First-principles data

Formula	Symmetry	Theory	Remark	Result
CaCu$_2$Si$_2$	No. 139	r2SCAN meta-GGA	not checked against measurements	square of the intraband plasma energy along the a axis 30.9 eV²; cc component of the squared intraband plasma frequency, (ħω_p,cc)² 43.2 eV²
YAu2	I4/mmm	RPBE	not checked against measurements	square of the intraband plasma energy along the a axis 21.1 eV²; cc component of the squared intraband plasma frequency, (ħω_p,cc)² 24.8 eV²
LaPd	No. 63	r2SCAN meta-GGA	not checked against measurements	square of the intraband plasma energy along the a axis 22.6 eV²; (ħω_p,b)² 17.2 eV²; cc component of the squared intraband plasma frequency, (ħω_p,cc)² 30.1 eV²
ScRh3	Pm-3m	r2SCAN with spin–orbit coupling	not checked against measurements	squared Drude plasma energy 32.9 eV²
SnP	No. 107	r2SCAN with spin–orbit coupling	not checked against measurements	square of the intraband plasma energy along the a axis 77.8 eV²; cc component of the squared intraband plasma frequency, (ħω_p,cc)² 8.28 eV²
LuGe$_2$	No. 63	r2SCAN with spin–orbit coupling	not checked against measurements	square of the intraband plasma energy along the a axis 36.1 eV²; (ħω_p,b)² 15.2 eV²; cc component of the squared intraband plasma frequency, (ħω_p,cc)² 47.2 eV²
L11 PtCu	R-3m	DFT (PBEsol)	not checked against measurements	square of the intraband plasma energy along the a axis 61.6 eV²; cc component of the squared intraband plasma frequency, (ħω_p,cc)² 25.3 eV²
LuPdIn	No. 189	RPBE	not checked against measurements	square of the intraband plasma energy along the a axis 10.2 eV²; cc component of the squared intraband plasma frequency, (ħω_p,cc)² 25.6 eV²